(Zn, Zr)-codoped w-AlN with Zn on 16.7% and Zr on 16.7% of cation sites, (0001) film, equibiaxial strain +1%, one SQS realization, cell contents Al32Zn8Zr8N48 by GGA-PBEsol (remark: the same calculation in r2SCAN+rVV10 missed its lab check) → thickness-extensional coupling factor squared, k_t² 17.6 %
wurtzite Al0.75Sc0.25N:Hf with 6.25% cation-site substitution and 2.08% of cation sites vacant for charge compensation, (0001) film, equibiaxial strain +1%, one SQS realization, cell contents Al32Sc12Hf3N48 by r²SCAN+rVV10 (remark: this method missed its lab check) → thickness-extensional coupling factor squared, k_t² 24.2 %